Calculated properties

[DFT-LDA] ZrHg in P4/mmm, No. 123: DOS within ~0.4 eV of EF = 0.908 states/eV per atom
[DFT (PBEsol)] Hf2Ti3CN4 in I4mm, No. 107, Zr_Hf defect (next to 1 C and 5 N), Zr doping level: 10%: DOS within ~0.4 eV of EF = 0.355 states/eV per atom
[BEEF-vdW] In9Sn2Bi in P4/mmm, No. 123, neutral C_i defect, calculated in a cell of 24 atoms: DOS within ~0.4 eV of EF = 0.483 states/eV per atom
[DFT (PBEsol)] Au5Sn in R32, Ca substituting for Au (next to 10 Au and 2 Sn), 1 in 20: DOS within ~0.4 eV of EF = 0.301 states/eV per atom
[HSE06 hybrid DFT] Ir4AgCu in Amm2: DOS within ~0.4 eV of EF = 0.732 states/eV per atom
[r2SCAN meta-GGA] CaPt4Au8 in C2/m, neutral Au-on-Pt antisite, 26-atom cell: DOS within ~0.4 eV of EF = 0.398 states/eV per atom
[DFT (PBEsol)] Co2PtNi2Al3 in Cmmm, neutral Al vacancy (14-fold site), 32-atom cell: DOS within ~0.4 eV of EF = 0.929 states/eV per atom
[r2SCAN+rVV10] YScB4 in P6/mmm, No. 191, Ca_Y defect, 1 of 9 replaced: DOS within ~0.4 eV of EF = 0.280 states/eV per atom
[mBEEF] Ta7Ir6 in R-3m, No. 166: DOS within ~0.4 eV of EF = 0.795 states/eV per atom
[r2SCAN+D3(BJ)-ATM] Pd7AgSe2 in I4/mmm, neutral Se vacancy, 30-atom cell (remark: doubtful: the average over energy may be far from the value at the Fermi level itself, and can even change the other way): DOS within ~0.4 eV of EF = 0.601 states/eV per atom
[HSE06 hybrid DFT] Mg5Zn in R32, No. 155, Hg_Zn defect, 1 of 8 replaced (remark: doubtful): DOS within ~0.4 eV of EF = 0.283 states/eV per atom
[HSE06 hybrid DFT] Co2AlSi2 in P-3m1, No. 164, Ir_Al defect, 1 of 6 replaced: DOS within ~0.4 eV of EF = 0.258 states/eV per atom
[HISS] C15 TaV2 in Fd-3m, Li substituting for V, 1 in 16: DOS within ~0.4 eV of EF = 0.582 states/eV per atom
[HSE06 hybrid DFT] IrCu7 in Fm-3m, No. 225: DOS within ~0.4 eV of EF = 0.313 states/eV per atom
[DFT-LDA] V4NiGaC2 in P-6m2, Sn substituting for Ga, 1 in 4: DOS within ~0.4 eV of EF = 0.639 states/eV per atom
[optB88-vdW] MoPt9In2 in P4/mmm, No. 123, neutral V_Pt defect (site 3 of 4), calculated in a cell of 24 atoms: DOS within ~0.4 eV of EF = 0.655 states/eV per atom
[GFN1-xTB (tight binding)] Nb2Mo2S3Se5 in P3m1, No. 156, Ta_Nb defect (site 2 of 2), 1 of 6 replaced (remark: doubtful: it relaxed to a cell whose proportions differ from the given one's by over 8%): DOS within ~0.4 eV of EF = 0.580 states/eV per atom
[DFT (PBEsol)] MgYHgIn in Imm2, No. 44: DOS within ~0.4 eV of EF = 0.327 states/eV per atom
[DFT (PBEsol)] Cr2Nb2C3Si in P3m1, No. 156, Mn_Cr defect (site 2 of 4), Mn doping level: 25%: DOS within ~0.4 eV of EF = 0.670 states/eV per atom, spin polarization near the Fermi level = 16.66 %, net magnetic moment of the simulation cell (spin only) = 5.298 μB, largest local spin magnetic moment μ_spin = 2.013 μB
[DFT (PBEsol)] Rh3In in I4/mmm, No. 139: DOS within ~0.4 eV of EF = 1.036 states/eV per atom
[r2SCAN meta-GGA] CoCuAl4 in P3m1, No. 156: DOS within ~0.4 eV of EF = 0.398 states/eV per atom, spin polarization near the Fermi level = -22.19 %, largest local spin magnetic moment μ_spin = 1.044 μB
[optB86b-vdW] Ti2Sn in P63/mmc: DOS within ~0.4 eV of EF = 0.944 states/eV per atom
[MS-B86bl] rock-salt InTe, Pb_In defect, 1 of 16 replaced: DOS within ~0.4 eV of EF = 0.437 states/eV per atom
[r2SCAN+rVV10] TiCr2 in Fd-3m: DOS within ~0.4 eV of EF = 0.604 states/eV per atom